Simulation summary

Calculations on L12 Al$_{3}$Sc [Pm$\bar{3}$m] (+1.5% biaxial strain parallel to (001), zero out-of-plane strain) with PET-OMat-S (machine-learned potential) (remark: without LO-TO splitting) yield a highest-frequency Γ mode without LO–TO splitting of 320 cm-1. Calculations on Ir$_{6}$MnNi$_{5}$ [P4/mmm] with PET-OMat-S (machine-learned potential) (remark: without LO-TO splitting) yield a highest-frequency Γ mode without LO–TO splitting of 274 cm-1.